AgSbTe in C2/c / PBEsol / lowest optical phonon at the zone centre (negative if imaginary) 32.96 cm⁻¹
Ba2LaNbO6 in C2/m / r²SCAN / lowest optical phonon at the zone centre (negative if imaginary) 64.26 cm⁻¹
Pb2Si3 in R-3m / PBEsol (remark: metallic, and in good metals electrons carry most of the heat; the lattice part leaves out scattering by electrons, so may be too high) / lowest optical phonon at the zone centre (negative if imaginary) 26.65 cm⁻¹ / mean lattice thermal conductivity at 300 K 11.02 W/(m K) / lattice thermal conductivity across the c axis at 300 K 13.14 W/(m K) / lattice thermal conductivity along the c axis at 300 K 6.782 W/(m K) / mean lattice thermal conductivity at 300 K with a single isotope of each element 11.17 W/(m K)
FeAs2 in Pnnm / MACE-MPA-0 (machine-learned potential) / lowest optical phonon at the zone centre (negative if imaginary) 115.3 cm⁻¹
Ga2Al3PBi4 in R3m / r²SCAN / lowest optical phonon at the zone centre (negative if imaginary) 27.57 cm⁻¹
Hg3In3As2PSe3 in Cm, +4.5% biaxial strain in the (010) plane, other dimensions held / PBEsol / lowest optical phonon at the zone centre (negative if imaginary) 29.01 cm⁻¹
Ta3NbW2 in P4/mmm / HSE06 / lowest optical phonon at the zone centre (negative if imaginary) 53.71 cm⁻¹
YZn3Cu2 in Cmmm / r²SCAN / lowest optical phonon at the zone centre (negative if imaginary) 67.87 cm⁻¹